Calculated properties

1. rhombohedral Sc₁₅VRu₈OsPt₇ (R3m): r2SCAN density 9.68 g/cm³, decomposition energy (negative if stable) 49 meV per atom, cohesive energy 6.03 eV atom⁻¹, electronic DOS g(EF) 0.25 per eV per atom
2. Ca4Ti3O10 (Pbca): HSE06 E_f -3.24 eV atom⁻¹ [experiment: formation enthalpy = -5664.7 kJ/mol (298 K)]
3. Hf2TiN3 (I4/mmm): r2SCAN bulk modulus K 276 GPa
4. orthorhombic Ba₃AlBi₃ (Cmce): r²SCAN+rVV10 calculated bandgap 0.56 eV
5. tetragonal Ba₃O₂(O₂) (P4/nmm): r2SCAN atomic volume 19.4 Å3/atom
6. tetragonal TiNi₆Pt₄ZnAl₈ (I4/mmm): r2SCAN atomic volume 12.8 Å3/atom
7. orthorhombic LaLuTeO₆ (P2₁2₁2₁): r2SCAN Wulff-averaged surface energy 1.13 J m⁻², area fraction of the dominant facet family in the Wulff shape 41 %, flatness of the Wulff construction 1, elongation of the Wulff shape 1.04, sphericity of the Wulff shape 0.94, formation energy of a 5-nanometer particle -2.628 eV atom⁻¹
8. tetragonal Re₂Si₃(103) surface (I4/mmm): r2SCAN surface energy σ 2.05 J m⁻²
9. monoclinic Zr₆C₅O (C2/m): r2SCAN bulk modulus K 228 GPa
10. HfCu6Ga4Al2 (Immm): PBEsol bulk modulus K 134 GPa
11. rhombohedral NiV₂F₁₂ (R3̄): r²SCAN+U+rVV10 (remark: the magnetic order is undecided) magnetic moment per atom 0.00 μB/atom
12. triclinic CaSc₇In₈Te₁₆ (P1̄): r²SCAN+rVV10 magnetic moment per atom 0.00 μB/atom
13. spinel cadmium gallate(100) surface: r2SCAN surface energy σ 1.24 J m⁻²
14. orthorhombic NiPt₂P₆ (Pbca): r2SCAN atomic volume 15.0 Å3/atom
15. orthorhombic K₃HgInS₄ (P2₁2₁2₁): HSE06 calculated smallest direct gap 2.84 eV, calculated band gap in the presence of spin-orbit coupling 2.83 eV
16. CdAlAsTe (Pmn21), neutral Cd vacancy, Cd-rich: r2SCAN energy of formation 2.32 eV
17. Fe2SbAs3 (P21): r²SCAN+rVV10 modulus of rigidity (G) 84 GPa, E-modulus 201 GPa
18. pyrochlore-type indium disilicate: r2SCAN density 6.30 g/cm³, decomposition energy (negative if stable) 113 meV per atom, cohesive energy 5.49 eV atom⁻¹ [experiment: In2Si2O7 (C2/m): density = 5112 kg/m³]
19. tetragonal UPt₅Cd₂ (P4/mmm): r2SCAN modulus of rigidity (G) 50 GPa, E-modulus 137 GPa
20. HfAu9 (C2/m), (113) surface: r2SCAN surface energy σ 1.03 J m⁻²
21. MnAl (I41/amd): r2SCAN magnetic moment per atom 1.50 μB/atom
22. TiSb2 (I4/mcm), (101) surface: r²SCAN+rVV10 surface energy σ 1.17 J m⁻²
23. tetragonal Ni₁₁CuIn₂AlTe₂ (I4mm): r2SCAN (remark: the magnetic order is undecided) maximum on-site magnetic moment 0.54 μB, magnetization 0.00 T, abs(P(EF)) 0.00 %
24. orthorhombic Y₂Ir (Pnnm): r2SCAN atomic volume 26.0 Å3/atom